Simulation summary

r2SCAN meta-GGA predicts that AuCRhY2 in P4/mmm, #123 has an abs(CQ) for Au of 92.6 MHz and a highest nuclear quadrupole resonance frequency of gold of 46.3 MHz.
r2SCAN meta-GGA gives Au2Cu2Pd2Pt in C2/m, #12 an abs(CQ) for Au of 68.5 MHz and a highest nuclear quadrupole resonance frequency of gold of 36.7 MHz.
r2SCAN meta-GGA predicts that AuPd6Sc in P4/mmm, #123 has an abs(CQ) for Au of 2.82 MHz and a highest nuclear quadrupole resonance frequency of gold of 1.41 MHz.
r2SCAN meta-GGA predicts that YFeIrGe2 in I-4m2 has an abs(CQ) for Ir of 46.2 MHz and a highest nuclear quadrupole resonance frequency of iridium of 23.2 MHz.
r2SCAN meta-GGA predicts that Al2La2Mg in P4/mbm, #127 has an abs(CQ) for Mg of 7.17 MHz and a highest nuclear quadrupole resonance frequency of magnesium of 2.15 MHz.
r2SCAN+rVV10 gives AuPaRbTe3 in Cmcm, #63 an abs(CQ) for Au of 65.6 MHz and a highest nuclear quadrupole resonance frequency of gold of 32.8 MHz.
r2SCAN+rVV10 predicts that HgNaO4Re in Cmcm, #63 has an abs(CQ) for Hg of 30.8 MHz and a highest nuclear quadrupole resonance frequency of mercury of 15.4 MHz.
r2SCAN meta-GGA gives Ba2LiN4Os in P2_1/m, #11 an abs(CQ) for Os of 87.6 MHz and a highest nuclear quadrupole resonance frequency of osmium of 44.0 MHz.
r2SCAN meta-GGA predicts that F6IrLiPd in P-31c, #163 has an abs(CQ) for Ir of 99.8 MHz and a highest nuclear quadrupole resonance frequency of iridium of 49.9 MHz.
r2SCAN meta-GGA predicts that GaIrMnTi in I-4m2, #119 has an abs(CQ) for Mn of 6.09 MHz, a highest nuclear quadrupole resonance frequency of manganese of 1.83 MHz, an electric field gradient Vzz at Ir of -1.43 ×10²¹ V/m², an electric field gradient asymmetry η at the iridium nucleus of 0.00, an abs(CQ) for Ir of 28.1 MHz and a highest nuclear quadrupole resonance frequency of iridium of 14.1 MHz.
r2SCAN+rVV10 predicts that IrLaSb2 in Cmmm, #65 has an abs(CQ) for Ir of 735 MHz and a highest nuclear quadrupole resonance frequency of iridium of 377 MHz.
r2SCAN meta-GGA predicts that AuO6RhSr2 in C2/m, #12 has an abs(CQ) for Au of 380 MHz, a highest nuclear quadrupole resonance frequency of gold of 192 MHz and an electric field gradient asymmetry η at the rhodium nucleus of 0.09.
r2SCAN meta-GGA gives AuTaZn in P4/nmm, #129 an abs(CQ) for Au of 10.2 MHz and a highest nuclear quadrupole resonance frequency of gold of 5.10 MHz.
r2SCAN meta-GGA gives Al6AuLa in P4/mmm, #123 an abs(CQ) for Au of 153 MHz and a highest nuclear quadrupole resonance frequency of gold of 76.4 MHz.
r2SCAN meta-GGA predicts that IrMg8Ni2 in C2/m, #12 has an abs(CQ) for Ir of 161 MHz and a highest nuclear quadrupole resonance frequency of iridium of 83.5 MHz.
r2SCAN+rVV10 gives AsAuBaSn2 in Cmcm, #63 an abs(CQ) for Au of 199 MHz and a highest nuclear quadrupole resonance frequency of gold of 106 MHz.
r2SCAN meta-GGA gives Cs2OsF6 in P-3m1 an abs(CQ) for Os of 820 MHz and a highest nuclear quadrupole resonance frequency of osmium of 417 MHz.
r2SCAN meta-GGA gives AuTi2Zn6 in Cmmm, #65 an abs(CQ) for Au of 101 MHz and a highest nuclear quadrupole resonance frequency of gold of 50.7 MHz.
r2SCAN+U predicts that CuHgNiF6 in P42nm has an abs(CQ) for Hg of 144 MHz and a highest nuclear quadrupole resonance frequency of mercury of 80.8 MHz.
r2SCAN meta-GGA gives Nb3PdAu in I4mm an abs(CQ) for Au of 165 MHz and a highest nuclear quadrupole resonance frequency of gold of 82.6 MHz.
r2SCAN meta-GGA predicts that Ir2Ni3Sr in Cmcm, #63 has an abs(CQ) for Ir of 239 MHz and a highest nuclear quadrupole resonance frequency of iridium of 127 MHz.
r2SCAN meta-GGA gives Mn2Fe2IrPtAl2 in P-4m2 an abs(CQ) for Ir of 184 MHz, a highest nuclear quadrupole resonance frequency of iridium of 105 MHz, an electric field gradient Vzz at Pt of -10.5 ×10²¹ V/m² and an electric field gradient asymmetry η at the platinum nucleus of 0.76.
r2SCAN+rVV10 predicts that AuBa2IrN in P4/mmm, #123 has an abs(CQ) for Ir of 1185 MHz, a highest nuclear quadrupole resonance frequency of iridium of 592 MHz, an electric field gradient Vzz at Au of -4.11 ×10²¹ V/m², an electric field gradient asymmetry η at the gold nucleus of 0.00, an abs(CQ) for Au of 54.4 MHz and a highest nuclear quadrupole resonance frequency of gold of 27.2 MHz.
r2SCAN meta-GGA predicts that IrPdSi2Sr in I-4m2, #119 has an abs(CQ) for Ir of 231 MHz and a highest nuclear quadrupole resonance frequency of iridium of 115 MHz.